Computed values

## PtNiFe₂Sr₄O₁₂ (I4/mmm, no. 139)
PBE+U results
remark: doubtful: it includes the strain energy of another functional's geometry
energy of mixing from Sr2FeNiO6 and Sr2FePtO6 in the P4/mmm structure: -47.55 meV/atom